First-principles data

Co₇P₅As₂ (Cmc2₁) was studied in DFT-PBE, where its maximum site-projected spin moment equals 0.000 μ_B.
Within DFT-PBEsol, HfZr₂CN₂ (Imm2) is found to have a mean density of states in a window of roughly ±0.2 eV centred on EF of 0.279 states/eV per atom.
Within B3LYP, ZnAl2SnO6 (P-3m1) (-2% biaxial strain in the (0001) plane) is found to have a calculated Eg^dir of 0.781 eV.
Within RPBE, K₄ZnP₂ (C222₁) (+4.5% biaxial strain in the (001) plane) (remark: doubtful) is found to have a directionally averaged hole effective mass (harmonic mean) of 1.533 mₑ.
Within DFT-PBEsol, Sc₂InGaAl₂N₆ (C2) (remark: doubtful) is found to have a directionally averaged hole effective mass (harmonic mean) of 0.507 mₑ.
Within DFT-PBE, HfVMoSi₆ (P2) is found to have a mass per unit volume of 6.417 g/cm3, a ⟨dNN⟩ of 2.533 angstrom, an a of 4.727 angstrom, a b lattice parameter of 6.523 angstrom, a unit-cell edge length c of 4.751 angstrom and a ∠(a, c) of the conventional cell of 119.2 °.
Sr2MgReO6 (Fm-3m) was studied in DFT-PBE, where its total magnetic moment per atom equals 0.1 μB per atom.
Within DFT-PBE, BaCoFeAs₂ (I4̄m2) (+1% biaxial strain in the (001) plane) is found to have an average volume per atom of 20 Å³ per atom.
Cr₅NiTe₆ (P3̄m1) was studied in PET-OMat-S (machine-learned potential), where its E_form equals -0.1 eV atom⁻¹.
NbCoPb (F4̄3m) was studied in PET-OMAD-S (machine-learned potential), where its average volume per atom equals 18 Å³ per atom.
Within GFN1-xTB (tight binding), 4H-silicon carbide (-1.5% biaxial strain in the (10-10) plane, other dimensions held) is found to have an electron effective mass m* of 0.54 mₑ. Experimentally, unstrained SiC (4H, P63mc) has an electron mass of 0.36 m_e (300 K).
Hf₃P₄ (I4̄3d) was studied in DFT-PBEsol, where its average volume per atom equals 17 Å³ per atom.